initially clean (100) surface of cubic TaN after 7.8 N per nm² were each replaced by 3 F, lateral cell area of 0.77 nm²; r2SCAN+rVV10 (remark: a rebuilt layer, which a real surface needn't reach; from a provisional projection; r2SCAN+rVV10's magnetism here may be an artefact; the slab may be too thin; the starting surface has a lower form); mean F-Ta ICOHP (added F bonded to 2 Ta): -3.65 eV; mean F-Ta bond order ICOBI (added F bonded to 2 Ta): 0.38